DFT results

DSH run on ordered Ba₀.₂₅Ca₀.₇₅O in No. 221 finished: computed bandgap energy = 5.40 eV
DFT (r2SCAN) run on MgZrRu₄ intermetallic in No. 216 finished: volume = 16.0 Å^3/atom
TM run on strontium lead sulfide (Sr₂PbS₄) in No. 11 finished: volume = 27.0 Å^3/atom
SevenNet-l3i5 (machine-learned potential) run on Ba2ScHfO6 in Fm-3m finished: volume = 14.9 Å^3/atom
DFT (PBEsol) run on ordered Sr₀.₅Ca₀.₅LiP in No. 164 finished: volume = 20.0 Å^3/atom
PBEsol+U run on Ag2POF5 in Imm2 (remark: doubtful: it relaxed to a cell whose proportions differ from the given one's by over 8%) finished: volume = 15.3 Å^3/atom
PET-MAD-S 1.6+D3(BJ) (machine-learned potential) run on LaSc₂Br₃At₆ in No. 8 finished: min. optical phonon freq. at Γ (imag. as negative) = 20.19 cm⁻¹
HISS run on Al₅P₂AsBi₂ in No. 119 finished: compression modulus = 71 GPa